DFT results

α-cristobalite SiO2(101) with 4.9 single silanols per nm², band of the bend of OH bonded to Ta (mixed with the motion of the slab's own bonds; the 2nd highest in wavenumber of 3 such; 3 modes per cell) at the reacting site before the step Ta-O-H* + HfCl4 → Ta-O-HfCl3* + HCl (earlier: TaCl5 binds at O-H and loses Cl as HCl, then H2O replaces the grafted group's Cl with OH, releasing HCl (four times)), 1.6 nm² cell by r2SCAN+rVV10 (remark: less sure, as it couples to atoms that were held) → weight of the assigned motion in the band 45 %